DFT results

Formula & Symmetry & Theory & Theoretical band-gap energy (incl. SOC) [eV] \\
\hline
FeNiIr$_2$ & No. 12 & DFT-r2SCAN & 0.00 \\